DFT results

| Formula | Space group | System | Method | Remark | Defect formation energy [eV] |
|---|---|---|---|---|---|
| Ga2 Ge1 Rh5 | Pbam | V_Ga^{0}, 32-atom cell, from the pure elements | r2SCAN meta-GGA | - | 3.24 |
| Cd1 K2 O4 Pb1 | P2/m | Xe_i^{0}, 32-atom cell, from the pure elements | DFT (PBEsol) | - | 5.04 |
| double perovskite Bi2MnNiO6 | P2_1/c | F_i^{0}, 40-atom cell, from the pure elements | r2SCAN+rVV10 | doubtful: it includes the strain energy of another functional's geometry | 0.40 |
| Sc2Zr2BiAs | I4mm | neutral Zr-on-Bi antisite, 30-atom cell, from the pure elements | r2SCAN+SOC | doubtful: it includes the strain energy of another functional's geometry | 3.32 |
| Hf1 Se6 Sn1 Ta1 | Cm | H_i^{0}, 27-atom cell, from the pure elements | rVV10 | - | 0.41 |
| Al9 Sr1 Y2 | R-3m | V_Sr^{0}, 48-atom cell, from the pure elements | DFT (PBEsol) | - | 2.09 |
| Al2 B2 Fe1 | P4/mbm | B_Fe^{0}, 40-atom cell, from the pure elements | r2SCAN meta-GGA | doubtful: it includes the strain energy of another functional's geometry | 2.68 |
| Cd2Zn4SeTe5 | P3m1 | neutral Cd vacancy (site 2 of 2), 36-atom cell, from the pure elements | r2SCAN meta-GGA | - | 2.21 |